| Formula | Space group | Theory | Surface formation energy [J/m2] |
|---|---|---|---|
| BGe2V5 (210) | I4/mcm, no. 140 | r²SCAN | 2.5 |